PBEsol predicts that a neutral missing germanium atom (v$_{Ge}$) in monoclinic GeSiN$_2$O (Cm) (biaxial ε$_∥$ = -2.25%, (100) plane in the ordered lattice's basis, cell size 30 atoms) has a total spin moment m$_s$ of the cell of 3.999 μ_B.
vdW-DF-cx predicts that a neutral missing tungsten atom (v$_{W}$) in hexagonal WS$_2$ (P6$_3$/mmc) (biaxially strained by -1.5% in the (0001) plane, cell of 24 atoms) (remark: doubtful) has a total spin moment m$_s$ of the cell of 0.354 μ_B and a highest spin moment of any atom of 0.038 μ_B.
PBEsol gives lead substituting for indium (Pb$_{In}$) (site 2 of 4) in monoclinic In$_4$AlP$_5$ (Cm) (on 1 of 12 sublattice sites) (remark: doubtful) a total spin moment m$_s$ of the cell of 0.247 μ_B and a highest spin moment of any atom of 0.030 μ_B.
PBEsol predicts that arsenic substituting for selenium (As$_{Se}$) in cubic Tl$_3$VSe$_4$ (I$\bar{4}$3m) (6.25% As-doped) has a total spin moment m$_s$ of the cell of 1.002 μ_B and a highest spin moment of any atom of 0.170 μ_B.